Calculated properties

Q: What does HSE give for the complex formed by Sr replacing Hf and N replacing O in o-HfO2 (space group Pca21, No. 29) (charge 0, spin 1/2, on the O site with 3 Hf at a mean 2.10 Å, about C1 symmetry, nucleus: N with 1 O at 1.38 Å, 2 Hf at 2.16 to 2.17 Å and 1 Sr at 2.71 Å, part of the defect and with the most spin) (remark: the electron may be partly the host's own)?
A: The atomic p spin population ρp (PAW sphere) is 0.508 electrons.

Task: estimate the HSE result for the complex formed by Si replacing Zr and C replacing O in monoclinic ZrO2 (space group P21/c, No. 14) (charge -1, spin 1/2, on the O site with 4 Zr at a mean 2.21 Å, about C1 symmetry, nucleus: O with 3 Zr at 2.07 to 2.13 Å, 2.58 Å from the atom with the most spin) (remark: this charge is never the stable one).
Answer: atomic p spin population ρp (PAW sphere) 0.056 electrons

Q: What does HSE give for the complex formed by an Al vacancy defect and C replacing Al in sapphire (Al2O3) (charge +2, spin 2, about C1 symmetry, nucleus: O with 4 Al at 1.87 to 1.99 Å, 9.97 Å from the atom with the most spin) (remark: the ground state is unsure)?
A: The atomic p spin population ρp (PAW sphere) is 0.117 electrons.